DFT results

formula, space group, case, theory, remark, result
CoSi2, "Fm-3m, cubic", Pt on Co's site near Co on Si's site, RPBE, not checked against measurements, E_f − E_f(Pt_Si) 0.17 eV
unterminated 4H-SiC(11-20) surface, -, "O atom (in OH; bonded to H, and to Si of the surface) of reacted H2O (split into OH (on Si) and H (on C)), coverage 0.93 per nm²", r2SCAN ΔSCF on r2SCAN+rVV10 geometries, not checked against measurements; other products may be lower, "O 1s XPS peak shift in binding energy, referenced to O with 2 bonded H neighbours in H2O vapour -3.36 eV; ΔBE_initial(O 1s) vs. O bonded to 2 H in H2O(g) -0.08 eV; final-state relaxation contribution to the O 1s chemical shift from oxygen bonded to 2 hydrogen atoms in the free H2O molecule -3.28 eV"
amorphous In-Ga-Zn oxide (In:Ga:Zn = 4:2:3), -, "O atom (bonded to 2 Ga and 1 Zn; 3.30 Å from the defect) at an O vacancy holding one H (charge -1; as H on metal; the missing O was bonded to 1 In, 1 Ga and 1 Zn; nearest metals Ga at 1.8 Å, Zn at 2.5 Å, In at 2.6 Å, Zn at 3.0 Å and In at 3.5 Å)", r2SCAN meta-GGA, "not checked against measurements; a learned potential made the glass; it may ionize in a larger cell; metals trap two of the electrons, and in HSE06 such forms are almost never as stable as charge +1; without the cell's charged background, about 0.2 eV higher per unit of positive charge; with the core hole its sign may differ", "initial-state oxygen 1s core-electron binding energy minus its mean value in the film without defects -0.03 eV; O 1s BE shift (initial state only, same atom, defective minus pristine) -0.08 eV"
theta-Al2O3, "C2/m, monoclinic", "C_i migration, path: the lowest for long-range travel along one line, charge -2", DFT (PBEsol), not checked against measurements, "migration energy barrier 1.29 eV; migration volume ΔVm = ∂Em/∂P -4.6 Å3; dE_m/dε for in-plane biaxial strain, (001) plane (ε > 0 in tension) 135 meV/%; dE_m/dε (uniaxial stress ∥ [100], tensile ε > 0) 118 meV/%"
hydroxylated monoclinic HfO2(-111) with 2.3 terminal and 2.3 bridging OH/nm², -, "reaction O-H* + Mn(EtCp)2 → O-Mn(EtCp)* + EtCpH (first ligand exchange), 1.31 nm² cell", ωB97M-V//r2SCAN+rVV10, r2SCAN+rVV10 missed its lab check on barriers; a lower path may exist, effective energy barrier including the desorption step (largest climb from any state to any later state) 0.82 eV
cubic Y2O3, Ia-3, "Ge on Y's site next to Si on Y's site, charge +1, spin 1/2, on the Y site with 6 O at a mean 2.28 Å and the Y site with 6 O at a mean 2.28 Å, about C1 symmetry, nucleus: Si with 4 O at 1.66 to 1.69 Å, part of the defect, 3.97 Å from the atom with the most spin", HSE06 hybrid DFT, this charge is never the stable one; the isotropic part lacks core polarization, weakest principal silicon-29 hyperfine coupling -0.45 MHz; ²⁹Si A-tensor principal component of second-largest magnitude -0.94 MHz; silicon-29 hyperfine interaction along the principal axis of strongest coupling -1.18 MHz
reaction Ti(N(CH3)2)2Cl2* → Ti(N(CH3)2)Cl2* + N(CH3)2* on Al-terminated γ-TiAl(110) precovered with 3.7 CH3CH(CH2)CH3 per nm², -, 1.37 nm² cell, rev-vdW-DF2, "the surface itself rearranges; the layer rearranges into a higher form than its reference, and a lower one may exist; may include a further rebuilding of the surface", "d(Ti–N) at the transition state for the bond being cleaved 2.85 Å; absolute value of the transition-state imaginary frequency, frozen slab 160 cm^-1; q_Bader(ads) at the TS -1.23 e; zero-point energy correction to the forward activation energy 0.06 eV"
the product complex of the gas-phase oxygen transfer Rh(EtCp) + N2O → RhO(EtCp) + N2, -, triplet, PBE0-D3(BJ)//ωB97X-D3(BJ), not checked against measurements, "H(298 K) − ΣH(free reactants, 298 K) -230.2 kJ/mol"